r2SCAN+rVV10 predicts that cubic Sr₄As₂Te (Fd-3m) has a ΔE_f of -1.4 eV per atom.

r2SCAN meta-GGA predicts that rhombohedral SrIrZn₂ (R3m) has a ΔE_f of -0.3 eV per atom.

r2SCAN meta-GGA predicts that trigonal SrGeIrO₆ (P-31c) has a ΔE_f of -1.7 eV per atom.

r2SCAN meta-GGA predicts that monoclinic TlPbVO₅ (C2/c) has a ΔE_f of -1.8 eV per atom.